Within HISS, a sheet of SnSSe is found to have an ionization potential of 7.24 eV.
The neutral Hf self-interstitial in trigonal TaHf3VS10 (space group P3m1, trigonal) (45-site supercell) was studied in rVV10 (remark: doubtful), where its total spin moment ms of the cell equals 3.32 μB.
Within DFT-HSE06, neutral antisite Mo on the Ta sublattice (site 2 of 8) in monoclinic Mo5Ta11 (space group Pm, monoclinic) (32-atom supercell, Ta-rich conditions) (remark: doubtful: it includes the strain energy of another functional's geometry) is found to have an E_f of -0.16 eV.
Within DFT-PBEsol, cubic CsBH4 (space group F-43m, cubic) is found to have a mean atomic volume of 15.7 Å³/atom.